Calculated properties

r2SCAN run on near-interface Hf-O bond (regular, non-defective) in the HfO₂/Ge(001) stack, 1.8 Å into the amorphous HfO2 from interface 1, the upper (001) face of Ge against HfO2, total charge 0, reaction: among the atoms of Hf-O + H2O, a step that breaks Ge-Ge, O-Hf, O-Hf, Hf-O and O-H and forms Ge-O, Hf-O, Hf-O and O-H (remark: one path at one site in one model; a more direct path may be much lower; an end point may not be fully relaxed; r2SCAN's zero-point terms may not suit the hybrids; not checked against measurements) finished: energy of the transition state with respect to the neutral site plus free H₂O = 0.85 eV
r2SCAN + Boltzmann transport run on YCoSi₂ (Cmcm) (remark: this method missed its lab check) finished: EMFP at 295 K, ∥ a (ρλ product / phonon-limited resistivity) = 5.47 nm, b-axis electron mean free path at 295 K, ρλ/ρph = 4.55 nm, λc at 295 K, electron mean free path from (ρλ)_c/ρph,c = 5.56 nm, a-axis electron mean free path at 295 K (current-weighted average) = 6.10 nm, b-axis electron mean free path at 295 K (current-weighted average) = 4.68 nm, electron mean free path along [001], weighted by contribution to the current, at 295 K = 6.00 nm